Simulation summary

ZrVAl2 (I4/mmm), on the lattice of TiVAl2 / GGA-PBEsol / phonon-limited resistivity at 300 K 20.9 μΩ cm